Task: estimate the r²SCAN+rVV10 result for Rh2RuTe6 [Pnma].
Answer: volume 23.8 Å³/atom

Q: What does HSE06 give for triclinic RhPd3Ca4F16 [P-1, No. 2]?
A: The volume is 14.2 Å³/atom.

Q: What does r2SCAN give for CaPt3P2F2 [P1]?
A: The density is 9.39 g/cm³, the energy above competing phases is 384 meV/atom, the cohesive energy is 5.01 eV/atom and the states at Fermi level is 0.25 per eV per atom.

Task: estimate the r2SCAN result for orthorhombic Ni5LaSr9O20 [Cmmm, No. 65].
Answer: formation energy -2.29 eV/atom